DFT results

## rhombohedral CrTi2NbN4 [R3m]
TPSS results
net spin moment: 0.29 μB per atom

## Co2PdCu2 [C2/m], spins parallel
DFT (PBEsol) results
lattice constant a: 8.371 Å
b-axis length: 2.568 Å
cell length c: 6.264 Å
ρ: 9.975 g/cm³
nearest-neighbor distance averaged over all atoms: 2.467 Å